Calculated properties

## polar o-phase (Pca21) HfO2 (001) film with 3 layers of metal ions and vacuum on both sides, polar axis c, with 1 × (OH⁻ added on the positive face and H⁺ added on the negative face) per 26 Å² cell
r2SCAN+rVV10 results
remark: not checked against measurements
mean bond length of OH bound to 2 cations (at the polarization's negative face): 2.17 Å
mean Bader charge of OH bound to 2 cations (at the polarization's negative face): -0.67 e

## polar o-phase (Pca21) ZrO2 (111) film with 4 layers of metal ions and vacuum on both sides, polar axis c, with 4 H2O taken up on each face and 1 × (H⁺ taken off on the positive face and H⁺ added on the negative face) per 46 Å² cell
r2SCAN+rVV10 results
remark: not checked against measurements
mean bond length of OH bound to 2 cations (at the polarization's positive face): 2.28 Å
mean Bader charge of OH bound to 2 cations (at the polarization's positive face): -0.71 e
mean bond length of OH bound to 3 cations (at the polarization's positive face): 2.29 Å
mean Bader charge of OH bound to 3 cations (at the polarization's positive face): -0.69 e
mean bond length of H2O bound to 1 cation (at the polarization's positive face): 2.36 Å
mean Bader charge of H2O bound to 1 cation (at the polarization's positive face): 0.01 e

## polar o-phase (Pca21) Hf0.5Zr0.5O2 (111) film with 3 layers of metal ions and vacuum on both sides, polar axis c, Hf and Zr in alternate planes, with 4 H2O taken up on each face per 45 Å² cell
r2SCAN+rVV10 results
remark: not checked against measurements
mean bond length of OH bound to 2 cations (at the polarization's positive face): 2.21 Å
mean Bader charge of OH bound to 2 cations (at the polarization's positive face): -0.71 e
mean bond length of OH bound to 3 cations (at the polarization's positive face): 2.29 Å
mean Bader charge of OH bound to 3 cations (at the polarization's positive face): -0.71 e
mean bond length of H2O bound to 1 cation (at the polarization's positive face): 2.39 Å
mean Bader charge of H2O bound to 1 cation (at the polarization's positive face): -0.02 e

## a free-standing (100) film of 6 cation layers cut from rutile (P42/mnm) TiO2, 2×2 cell, with 8 H2O taken up on each face per 54 Å² cell
r2SCAN+rVV10 results
remark: not checked against measurements
mean bond length of OH bound to 2 cations (at the surface): 2.01 Å
mean Bader charge of OH bound to 2 cations (at the surface): -0.62 e
mean Bader charge of H2O bound to no cations (at the surface): 0.01 e
mean bond length of H2O bound to 1 cation (at the surface): 2.15 Å
mean Bader charge of H2O bound to 1 cation (at the surface): 0.02 e

## substrate-free alpha-Al2O3 film (R-3c corundum) with (11-20) orientation and 6 layers of cations, indexed on a 4.8 × 4.8 × 13.0 Å cell, with 4 H2O taken up on each face per 36 Å² cell
r2SCAN+rVV10 results
remark: not checked against measurements; some molecules are loosely bound and turn easily; sensitive to the arrangement of H
mean bond length of OH bound to 2 cations (at the face with the higher vacuum level): 1.88 Å
mean Bader charge of OH bound to 2 cations (at the face with the higher vacuum level): -0.85 e
mean bond length of OH bound to 3 cations (at the face with the higher vacuum level): 1.95 Å
mean Bader charge of OH bound to 3 cations (at the face with the higher vacuum level): -0.88 e
mean Bader charge of H2O bound to no cations (at the face with the higher vacuum level): 0.00 e
mean bond length of H2O bound to 1 cation (at the face with the higher vacuum level): 1.93 Å